{"compound": "Sc5As2S", "space_group": "Pnma", "method": "r²SCAN", "magnetic moment per atom [μB per atom]": 0.00}
{"compound": "NbScN2", "space_group": "P6_3/mmc", "method": "r²SCANh", "magnetic moment per atom [μB per atom]": 0.00}
{"compound": "Sc3SiTe2", "space_group": "C2/m", "method": "r²SCAN+rVV10", "magnetic moment per atom [μB per atom]": 0.00}
{"compound": "BeZr", "space_group": "Pm-3m", "method": "r²SCAN", "magnetic moment per atom [μB per atom]": 0.00}